Task: estimate the r²SCAN+rVV10 result for AsTeU (P4/nmm, no. 129).
Answer: reflection dip wavelength λ_dip 570 nm and reflectance at the dip 33 %